Simulation summary

Within GW (G0W0@PBE), InAl2Sb3 in P3m1 is found to have a calculated minimum direct energy gap of 1.266 eV.

YAlS3 in P63/mmc (pressurized to 2.5 GPa) was studied in DFT-LDA, where its cell volume per atom equals 20.4 A^3/atom.